Computed values

- alpha-alumina, substitutional scandium impurity at the aluminum site, charge -1, 1 unpaired electron: HSE06 (partly with r2SCAN force constants) + T-matrix (remark: not checked against measurements; the defect's scattering is probably a little low; a charged defect's resonance can depend on the cell's size; leaves out scattering by the defect's spin or reorientation) lowest resonant phonon-scattering frequency, sharp or broad, from the scattering phase shifts 5.7 THz